Computed values

sulfur impurity at the (10-12)[1-210] symmetric tilt boundary in hexagonal close-packed ruthenium, substituting for Ru 2.9 Å from the boundary plane, one solute atom per 0.69 nm²
functional: r2SCAN
remark: this method missed its lab check
segregation energy from a substitutional site in bulk Ru (negative if bound): -0.56 eV